| formula | case | functional | remark | result |
|---|---|---|---|---|
| In interstitial near the amorphous Al2O3/amorphous InGa3Zn2O8 interface | 5.7 Å into the amorphous InGa3Zn2O8 from interface 2, bonded to 6 O at charge +3, bonded to 1 In + 3 O at charge +1 | HSE06 | one site in one model; one charge is only metastable; the glass itself may hold the carrier; not converged with the cell's size; this method missed its lab check | +3/+1 trap level above the valence band edge of amorphous Al2O3 2.62 eV; E_CBM(a-Al2O3) − ε(+3/+1) 2.81 eV |
| nitrogen vacancy (V_N) in the vicinity of the Al2O3/Al0.25Ga0.75N(0001) interface | 6.1-Å depth in Al0.25Ga0.75N relative to interface 2, (000-1) (N-polar) Al0.25Ga0.75N face adjoining Al2O3, bonded to 1 Al plus 3 Ga atoms | HSE06 | one site in one model; a metastable level; this method missed its lab check | +2/+1 trap level above the valence band edge of amorphous Al2O3 1.64 eV; E_CBM(a-Al2O3) − ε(+2/+1) 3.79 eV |
| V_O + F near the interface of a-Al2O3 on a-SiO2 | in the amorphous SiO2, 1.7 Å away from interface 1 | r2SCAN | one site in one model; one charge is only metastable; the same calculation in HSE06 missed its lab check | +1/0 trap level above the valence band edge of amorphous Al2O3 4.96 eV |
| N_O near the a-Al2O3/a-InGaZn4O7 interface | d = 6.4 Å from interface 1 into a-InGaZn4O7, first shell 1 Ga / 1 In / 2 Zn | HSE06 | one site in one model; the glass itself may hold the carrier; includes a wider rearrangement of the stack; this method missed its lab check | +1/-1 trap level above the valence band edge of amorphous Al2O3 1.16 eV; E_CBM(a-Al2O3) − ε(+1/-1) 4.28 eV |
| near-interface hydrogen interstitial in a-Al2O3/ML-MoS2 | 0.4 Å into the monolayer MoS2 from interface 2, bonded to 1 S at charge +1, bonded to 1 S at charge -1 | HSE06+D3(BJ) | one site in one model; this method missed its lab check | 0/-1 trap level above the valence band edge of amorphous Al2O3 2.93 eV; E_CBM(a-Al2O3) − ε(0/-1) 2.50 eV |
| H_i near the Al2O3/InAs(001) interface with In termination | 0.1 Å into the amorphous Al2O3 from interface 2, the lower cation-terminated (001) face of InAs against Al2O3, bonded to 1 O at charge +1, bonded to 1 O at charge -1 | HSE06 | one site in one model; one charge is only metastable; includes a wider rearrangement of the stack; the H stays a proton, with its electrons on the stack's own atoms; a charge may be bound only by the small cell; an unsure charge correction; this method missed its lab check | 0/-1 trap level above the valence band edge of amorphous Al2O3 2.59 eV; E_CBM(a-Al2O3) − ε(0/-1) 2.85 eV |
| O interstitial near the amorphous ZrO2/amorphous Al2O3 interface | on the a-ZrO2 side, 3.2 Å from interface 2, bonds: 2 O at charge +2, 3 Zr at charge -2 | HSE06 | one site in one model; this method missed its lab check | 0/-2 trap level above the valence band edge of amorphous Al2O3 1.41 eV; E_CBM(a-Al2O3) − ε(0/-2) 4.02 eV |